Computed values

We ran HSE06 hybrid DFT on Rb4Sr4BiV3O16 (P-1, No. 2) and found that its calculated energy band gap is 3.68 eV.

When BeSiSb2 (I-42d, No. 122) is calculated with r2SCAN meta-GGA, the calculated energy band gap is 0.63 eV.

We ran r2SCAN meta-GGA on La3Fe4Si2B2I (I-4m2) (no spin) and found that its calculated energy band gap is 0.00 eV.

When Li12Ge2S5 (R-3m, No. 166) is calculated with r²SCANh, the calculated energy band gap is 1.30 eV.

We ran HSE06 hybrid DFT on α-FePO4 (P3121) and found that its calculated energy band gap is 4.25 eV.

When Al6AsP5 (Cm, No. 8) is calculated with DD-r²SCANH with spin-orbit coupling, the calculated energy band gap is 2.47 eV.

When PdSeS (P21) is calculated with HSE06 hybrid DFT, the calculated energy band gap is 1.35 eV. When PdSeS (PdS2 type) is measured, the band gap is 0.65 eV.

When Sr2CdS2F2 (P42/nmc) is calculated with G0W0 with spin-orbit coupling, the calculated energy band gap is 4.12 eV.